DFT results

## rhombohedral indium gallium aluminum oxide (In₂GaAlO₆) [R3]
PBEsol results
remark: doubtful
hole conductivity effective mass (directional harmonic mean): 1.592 m₀

## orthorhombic SiCO₄ [Cmmm]
LDA results
hole conductivity effective mass (directional harmonic mean): 1.450 m₀